First-principles data

Q: What does HSE06 give for barium tin sulfide (Ba2SnS4) (P21/c, #14)?
A: The computed electronic band gap is 3.02 eV.

Q: What does rev-vdW-DF2 give for PtIrSe2IF (P-1)?
A: The enthalpy of formation is -0.46 eV per atom.

Task: estimate the r²SCAN result for iron cobalt aluminum germanide (FeCo7Al17Ge3) (Amm2, #38).
Answer: enthalpy of formation -0.31 eV per atom

Q: What does r²SCAN give for As1 Ga2 Ge9 Ta6 (C2, #5)?
A: The Young modulus is 282 GPa.

Task: estimate the r2SCAN+rVV10 result for Cs2CuTaSe4 (P1).
Answer: magnetic moment per atom 0.00 μB/atom

Q: What does r²SCAN give for niobium iron antimonide (NbFeSb) (F-43m, #216)?
A: The density ρ is 8.64 g cm⁻³, the ΔE vs. competing phases is -19 meV/atom and the atomisation energy per atom is 4.80 eV per atom.

Q: What does r2SCAN+rVV10 give for indium aluminum telluride (In5Al3Te12) (P1, #1)?
A: The enthalpy of formation is -0.45 eV per atom.

Q: What does r²SCAN give for Bi3 C4 Ga2 Ti8 (R3m, #160)?
A: The enthalpy of formation is -0.70 eV per atom.